Calculated properties

crystal & system & method & remark & net Cu growth per cycle (100 °C) [atoms/nm²] \\
\hline
thermal (non-plasma) ALD of Cu on Cu(111): Cu(P(CH$_{3}$)$_{3}$)(acac) followed by N$_{2}$H$_{4}$ & doses: 10 Pa for 2 s then 100 Pa for 10 s, with 5 s purges, acac: acetylacetonate & a mean-field microkinetic model on r2SCAN+rVV10//rev-vdW-DF2 (worse than guessing on published processes) & this model missed its lab check; the model has no sink for the precursor's carbon, so any that stays limits growth; unlimited, CVD-like growth from an endless supply of gas & 8800 \\